DFT results

formula & space group & functional & CBM effective mass [m_e] \\
\hline
AlB2N2P & I-4m2 & r2SCAN meta-GGA & 0.35 \\